Computed values

Calculations on Al3Sc (221) (L12 structure, unreconstructed, vicinal to (111), second lowest-energy edge termination in PBEsol at midway chemical potentials, whose least coordinated atom is Al with 7 neighbours, with 0.33 fewer Sc atoms per period than the crystal and its terraces would have) with LDA on rescaled PBEsol geometries (remark: not checked against measurements) yield a work function of 4.3 eV.

With r2SCAN+rVV10, we obtain for the band of the O-H stretch of hydrogen-bonded OH bonded to two Hf (the higher in wavenumber of 2 such; one mode per cell) on HfO2 (amorphous, surface OH: 6.7 nm⁻²) (cell area 1.2 nm²) (remark: such values missed their lab check in r2SCAN+rVV10; one small patch, and a learned potential made the glass) a harmonic frequency of 3527 cm^-1 and a harmonic frequency ω of the deuterated analog (D for H) of 2569 cm^-1.

Calculations on an O atom (bonded to 2 In and 2 Ga at 1.84 to 2.41 Å) in amorphous indium gallium zinc oxide with an atomic ratio of In:Ga:Zn = 4:2:3 (pristine, quenched model 6) with HSE06 on r2SCAN geometries (remark: such values missed their lab check; a learned potential made the glass) yield an electric quadrupole coupling constant C_Q of the O-17 nucleus of 2.57 MHz.

With LAK on r2SCAN geometries, we obtain for an O atom (bonded to 2 Ga and 1 Zn; 3.94 Å from the defect) at an O vacancy (charge 0; the missing O was bonded to 3 In; nearest metals In at 1.7 Å, In at 1.9 Å, In at 2.0 Å, Zn at 3.1 Å and Zn at 3.4 Å) in reduced-density amorphous InGaZnO4 (ρ = 4.75 g cm⁻³) (remark: such values missed their lab check; a learned potential made the glass) an electric quadrupole coupling constant C_Q of the O-17 nucleus of 4.67 MHz.